DFT results

monoclinic ZrO<sub>2</sub>, Pb substitutional on Zr (Pb<sub>Zr</sub>), charge +1, spin 1/2, about C1 symmetry, nucleus: Pb with 7 O at 2.09 to 2.49 Å, part of the defect, 2.49 Å from the atom with the most spin by HSE (remark: the isotropic part lacks core polarization) → isotropic ²⁰⁷Pb hyperfine coupling a -457 MHz, axial ²⁰⁷Pb hyperfine coupling b (A∥ = a + 2b) 1.76 MHz